Calculated properties

Within HSE06 on r²SCAN+rVV10 geometries, perovskite SrTiO3 with 1 Sr replaced by Ba in a supercell of 4 formula units (no external stress) (remark: not checked against measurements; a lower form of the perovskite cell exists) is found to have an E − 0.75 E(perovskite SrTiO3) − 0.25 E(perovskite BaTiO3) of 21.5 meV per formula unit.